Calculated properties

1. monoclinic hafnia (P2_1/c, no. 14), complex formed by carbon incorporated on the oxygen sublattice and tin incorporated on the hafnium sublattice, charge -2, on the O site with 4 Hf at 2.14 to 2.25 Å, atom: Hf with 6 O at 2.08 to 2.27 Å and 1 C at 2.18 Å, 2.2 Å from the defect: DFT (r2SCAN) Hf Bader charge q (ground state) 2.52 e, Hf Bader charge variation ΔQ with respect to the perfect lattice -0.13 e